DFT results

tetragonal H$_{2}$N$_{2}$TiZr (P4mm, tetragonal) / LAK (remark: doubtful: it includes the strain energy of another functional's geometry) / E$_{mix}$ (ref. ZrNH and TiNH, both P4/nmm): 30.36 meV/atom
tetragonal H$_{4}$N$_{4}$TiZr$_{3}$ (I4mm, tetragonal) / MS0 (remark: doubtful: it includes the strain energy of another functional's geometry) / E$_{mix}$ (ref. ZrNH and TiNH, both P4/nmm): 13.16 meV/atom
tetragonal H$_{4}$N$_{4}$Ti$_{3}$Zr (I4mm, tetragonal) / PET-MAD-S 1.6 (machine-learned potential) (remark: doubtful: the cell and its end members may not have kept one structure) / E$_{mix}$ (ref. ZrNH and TiNH, both P4/nmm): 14.21 meV/atom